Simulation summary

When InGaZnO4 (R3m) with Ti on 25% of the Ga sites (3.1×10²¹ cm⁻³) (crystal with Ga and Zn in separate layers, periodic array of neutral dopants, at the undoped r2SCAN lattice, no spin-orbit coupling) is calculated with LAK on r²SCAN geometries (remark: not checked against measurements; dopant states pin the Fermi level, so the carrier count is an estimate), the mag. moment/dopant is 0.38 Bohr magnetons, the magnetic moment of the titanium atom is 0.33 Bohr magnetons and the local magnetic moment on the neighbors of Ti is -0.02 Bohr magnetons.
We ran r²SCAN+rVV10 on the band of the O-H stretch of OH bonded to Si (one mode per cell) at the reacting site after the step O-HfCl3* + N2H4 → O-HfCl2(NHNH2)* + HCl (earlier: HfCl4 binds at O-H and loses Cl as HCl) on Q³ α-cristobalite SiO₂(101) surface (4.9 SiOH nm⁻²) (1.6 nm² surface cell) (remark: not checked against measurements; the product may have lower forms) and found that its surface-normal component of the infrared intensity per cell is 6.7 km/mol.
We ran PBEsol + Boltzmann transport with a constant mean free path on L12 Ir₃Sc (space group Pm-3m) (at the r2SCAN equilibrium geometry) (remark: not checked against measurements) and found that its relative resistivity change in a transverse magnetic field (orbital effect, averaged over three axes, B times mean free path of 100 T nm) is 1.1 %, its relative resistivity change in a transverse magnetic field (orbital effect, averaged over three axes, B times mean free path of 1000 T nm) is 33 %, its orbital contribution to the longitudinal magnetoresistance at Bλ = 100 T nm, averaged over x, y and z is 0.57 % and its orbital contribution to the longitudinal magnetoresistance at Bλ = 1000 T nm, averaged over x, y and z is 11 %.
When the etch step (*Si)2(*SiF)GeF + HF(g) → (*Si)2GeF2 + *SiHF (HF breaking the Ge-Si dimer bond; Ge in place of the reacting Si atom) on Si(100)-(2×1):F with one F on each dimer atom (1.18 nm² supercell) is calculated with transition-state theory on RPBE//r²SCAN+rVV10 (remark: r2SCAN+rVV10 missed its lab check on barriers), the log10 of the rate in s⁻¹ at which a free site reacts over the barrier with the gas at 1 Torr, 25 °C is -21.6, the log10 of the rate in s⁻¹ at which a free site reacts over the barrier with the gas at 1 Torr, 250 °C is -11.0 and the log10 of the rate in s⁻¹ at which a free site reacts over the barrier with the gas at 1 Torr, 600 °C is -5.2.
When the complex formation equilibrium NH₃ + [Mn(NH₃)₅(H₂O)]²⁺ ⇌ [Mn(NH₃)₆]²⁺ + H₂O in aqueous medium is calculated with PBE0-D3(BJ)/SMD//B3LYP-D4 with 12 explicit outer waters (remark: the same calculation in ωB97M-V/SMD missed its lab check; the method's mean absolute error on like measurements is 2.2 log units), the log K for binding at 25 °C is 1.1.
We ran harmonic transition-state theory on rev-vdW-DF2 on the decomposition of SiCH₂CHCH₂* into CH₂CHCH₂* and Si* over Co/Si-terminated CoSi(100) (remark: this method missed its lab check on barriers) and found that its decadic logarithm of the forward rate coefficient in s⁻¹ at 200 °C is 3.8, its decadic logarithm of the forward rate coefficient in s⁻¹ at 300 °C is 5.3, its decadic logarithm of the forward rate coefficient in s⁻¹ at 400 °C is 6.3 and its log10 of the backward rate constant in site⁻¹ s⁻¹ at 300 °C and unit coverages is 5.4.
We ran B2GP-PLYP-D3(BJ)//ωB97X-D3(BJ) on electron-attachment-induced GeH₃ loss from gas-phase GeH₂(GeH₃) giving GeH₂⁻ (remark: not checked against measurements) and found that its reaction threshold energy from thermochemistry at 0 K is 0.98 eV.
When the aqueous cleavage of the Sn-O bond of Sn(CH3)(OH)2-OSn(OH)2CH3 (a cluster model of a tin-oxo resist) by H2PO4⁻ (3 further explicit waters, etchant at 1 mol/L, a path on which the metal first binds the new group) is calculated with LC-ωPBE-D3(BJ)/SMD//B3LYP-D4 (remark: this method missed its lab check; the vibrations don't confirm a saddle; includes the metal's uptake of water; the metal may hold too few waters; forms with a further bridge, which can be much lower, were left out), the Gibbs energy of activation Δ‡G for TS1 measured from the isolated reactants (formation of the Sn-O bond, 25 °C) is -7.4 kJ mol⁻¹.
We ran r²SCAN+rVV10 + harmonic transition-state theory on rescaled r²SCAN geometries and vibrations on H migration by the interstitial mechanism in Re (space group P63/mmc) (no tunneling, in the fastest direction, along [001], under 1 bar of H2, as if the solution stayed dilute and no compound formed) (remark: the same calculation in r2SCAN missed its lab check on activation energies) and found that its common logarithm of the permeability coefficient in atoms per metre per second at 100 °C is 10.7, its common logarithm of the permeability coefficient in atoms per metre per second at 400 °C is 14.5 and its common logarithm of the permeability coefficient in atoms per metre per second at 800 °C is 16.2.
We ran DFT-r2SCAN on Ni at the coincidence interface of Cu(111) with Ti-terminated TiN(111) (one solute atom per 0.66 nm², matched at 4:3 surface cells, rotated by 30°, TiN strained by -2.4% and -2.4%) (remark: not checked against measurements; an idealized interface, with no sites tried inside the TiN; the conductor would break within itself first) and found that its surface segregation energy E_seg^surf relative to substitution in bulk Cu, solute on the Cu fracture surface (negative if bound) is 0.03 eV.
When a bilayer of H-WSTe (S-W-Te from the bottom) on WSe2 with its upper layer shifted 5/12 of the cell's long diagonal from AbA AcA stacking (sites lettered from the bottom, anions in capitals, strained to a common lattice, AbA BaB is at 1/3) is calculated with r²SCAN+rVV10 (remark: not checked against measurements), the energy difference ΔE with respect to the AbA BaB stacking order is 9.46 meV per unit cell, the interlayer distance between facing atomic planes is 3.227 angstrom and the potential step (top vacuum minus bottom vacuum) is 1412.1 mV.
When the elementary step CH₃F* + * → CH₃* + F* on Mo(111) is calculated with optB88-vdW//rev-vdW-DF2 (remark: the same calculation in rev-vdW-DF2 missed its lab check), the forward barrier E_a,fwd, referenced to the adsorbed reactant is 0.66 eV and the TS energy vs. gas-phase reactant is 0.21 eV.